DFT results

reaction Ru(CH2CHCHCH2)(CO)3(g) + 2 H2(g) → Ru(s) + 3/2 C2H4(g) + 3 CO(g) + CH4(g)
functional: ωB97M-V with measured sublimation enthalpies
remark: this method missed its lab check
reaction enthalpy at 298 K: 0.11 eV